Simulation summary

With HSE06 hybrid DFT, we obtain for Nb6O in C2/m a mean density of states in a window of roughly ±0.4 eV centred on EF of 0.502 states/eV per atom.

With HSE06+D3(BJ), we obtain for v(Te)⁰ (site 2 of 3) in Pt₅S₄Se₃Te₃ in P3m1 (45-atom simulation cell, with respect to the elemental phases) (remark: doubtful: it includes the strain energy of another functional's geometry) a formation enthalpy of 2.5 eV.

With r2SCAN meta-GGA, we obtain for a (110)-oriented NbTa₃C surface in C2/m (6.3 Å slab) a calculated band gap of 0.0 eV.

With PET-MAD-S 1.6 (machine-learned potential), we obtain for the (001) surface of BiInS3 in Pnma (19.5 Å film) a surface energy γ of 0.1 J/m².

Calculations on layered perovskite SRO214 with DFT (PBEsol) yield an enthalpy of formation of -2.2 eV/atom.

With r2SCAN meta-GGA, we obtain for a (100)-oriented NiHfGe₂ surface in Pmn2₁ (7.8 Å slab) an E_vac − EF of 4.3 eV.

Calculations on S substituting for Te (site 4 of 4) in Mo3VSe4Te4 in P3m1 (25% S) with r2SCAN+rVV10 yield a net magnetic moment of the simulation cell (spin only) of 0.981 μB and a highest spin magnetic moment among all atomic sites of 1.058 μB.

With HSE06 hybrid DFT, we obtain for a (100)-oriented Ir₂TaScCa surface in I4̄m2 (4.3 Å slab) a calculated band gap of 0.0 eV.

Calculations on Si(Al) (site 2 of 3) in Al₃In₄P₃As₄ in Cm (1 of 9 replaced) with r2SCAN+D3(BJ)-ATM (remark: doubtful: it includes the strain energy of another functional's geometry) yield a substitutional energy of 2.1 eV.

Calculations on As(Te) (site 2 of 3) in SrBa₄Te₅ in R3̄m (1 of 20 replaced) with r2SCAN+D4 yield a calculated widest gap in the density of states around EF of 1.556 eV and a calculated ε(lowest unoccupied) − ε(highest occupied) of 0.000 eV.

Calculations on the (110) surface of Mg3Zn3Ga2 in Cmcm (7.7 Å film) with N12 (remark: doubtful: it includes the strain energy of another functional's geometry) yield a surface energy γ of 0.8 J/m².

With DFT (PBEsol), we obtain for a (100)-oriented NiFeCaAs₂ surface in I4̄m2 (6.0 Å slab) (remark: not the ground state) a surface energy γ of 1.3 J/m².

With HSE06 hybrid DFT, we obtain for W₂V₆Ti₃Ta in R3m a calculated band gap of 0.0 eV.

With r2SCAN meta-GGA, we obtain for a (110)-oriented ZnCo₃ surface in P4/mmm (3.6 Å slab) (remark: doubtful) a DOS spin polarization near EF of -58.41 %.

With DFT (PBEsol), we obtain for CoFe₃Ta₂ in P6₃/mmc a magnetization M of 0.4 μB/atom.

Calculations on P(Ge)⁰ in Cu₂Zr₂GeSiP₂ in P4̄m2 (periodic cell with 32 atoms) with DFT-LDA yield a mean density of states in a window of roughly ±0.4 eV centred on EF of 0.231 states/eV per atom.

With DFT (PBEsol), we obtain for Ag(Li)⁰ in Bi₂AgLiSe₄ in P2/m (32-atom simulation cell, with respect to the elemental phases) a formation enthalpy of 1.9 eV.

With PET-OMat-S (machine-learned potential), we obtain for BiSc₃Te₂ in Immm a bulk modulus B of 60 GPa.

Calculations on Hf₅Sc₃P₈ in R3̄m with PET-OMat-S (machine-learned potential) yield a bulk modulus B of 124 GPa.

Calculations on Pd₃Ca₂Sb in P6₃/mmc with PET-OMat-S (machine-learned potential) yield a mean atomic volume of 21 Å³ per atom.

Calculations on ScVP2O8 in C2/m with BLYP yield a highest spin magnetic moment among all atomic sites of 1.841 μB.

With vdW-DF3-opt1, we obtain for Rb2NbI6 in Fm-3m a mean atomic volume of 39 Å³ per atom.

With TASK, we obtain for Cd substituting for Bi (3-fold site) in CaBi2TiO6 in R3 (1 in 6) a net magnetic moment of the simulation cell (spin only) of 1 μB and a highest spin magnetic moment among all atomic sites of 0.218 μB.

Calculations on Cr₂Tl₂BaO₈ in R3̄m with r2SCAN+rVV10 yield a calculated widest gap in the density of states around EF of 2.536 eV and a calculated ε(lowest unoccupied) − ε(highest occupied) of 2.536 eV.